Computed values

Q: What does a mean-field microkinetic model on rev-vdW-DF2 (worse than guessing on published processes) give for thermal ALD of CuAl on Al/Cu-terminated η2-CuAl(001) (axes b < c < a) from [CuCl]3, then Al(CH3)3 (doses: 10 Pa for 2 s then 100 Pa for 10 s, with 5 s purges) (remark: this model missed its lab check; growth may be false or begin too cold, as the functionals may put it too far downhill; growth from the precursor alone may be false; saturation is unsure, as dense layers rebuild the surface; self-limited growth, off the film's composition, with solid C favoured; not yet steady)?
A: The net per-cycle Al growth at 200 °C is 0.00 atoms/nm² and the net per-cycle Cu growth at 200 °C is 5.7 atoms/nm².